Computed values

transition-state theory on ωB97M-V//r²SCAN+rVV10 with a CCSD(T) cluster correction gives the etch step (*Si)3SiH + HCl(g) → (*Si)2SiHCl + *SiH (HCl breaking the Si-Si back bond) on Si(111), with one H on each top Si atom (1.15 nm² cell) (remark: r2SCAN+rVV10 missed its lab check on barriers) a log10 of the rate per vacant site in s⁻¹ for barrier crossing from the gas phase, 1 Torr and 25 °C of -28.8, a log10 of the rate per vacant site in s⁻¹ for barrier crossing from the gas phase, 1 Torr and 250 °C of -15.1, a log10 of the rate per vacant site in s⁻¹ for barrier crossing from the gas phase, 1 Torr and 600 °C of -7.6 and a common logarithm of the elementary-step rate constant in s⁻¹ at 25 °C, referenced to the adsorbed state of -21.7.
transition-state theory on ωB97M-V//r²SCAN+rVV10 gives the reaction O-GaEt2* + H2O → O-GaEt(OH)* + C2H6 (co-reactant's ligand exchange; following O-H* + GaEt3 → O-GaEt2* + C2H6; the grafted Ga is bonded to one O and one OH of the surface) on α-cristobalite SiO2(101) surface with a single-silanol density of 4.9 nm⁻² (1.63 nm² surface cell) (remark: r2SCAN+rVV10 missed its lab check on barriers) a log₁₀ of the rate of crossing the barrier from the gas, per free site, in s⁻¹, at p = 1 Torr and T = 100 °C of -5.3, a log₁₀ of the rate of crossing the barrier from the gas, per free site, in s⁻¹, at p = 1 Torr and T = 200 °C of -3.9, a log₁₀ of the rate of crossing the barrier from the gas, per free site, in s⁻¹, at p = 1 Torr and T = 300 °C of -3.0, a log₁₀ of the rate of crossing the barrier from the gas, per free site, in s⁻¹, at p = 1 Torr and T = 400 °C of -2.3, a log k (base 10, s⁻¹) referenced to the adsorbed state, T = 100 °C of -5.1 and a log k (base 10, s⁻¹) referenced to the adsorbed state, T = 200 °C of -1.6.